Ir(111), with a quarter layer of O in fcc hollows (2×2), surface Ir atom (bonded to H and 9 Ir; 1.2 Å below the adsorbate-free surface's top heavy atom) beside intact adsorbed SiMe3(NHSiMe3), coverage 0.98 per nm²; r2SCAN on r2SCAN+rVV10 geometries; ground-state Bader charge of Ir 0.00 e; QTAIM charge of Ir in the presence of the core hole, including the hole's charge -0.16 e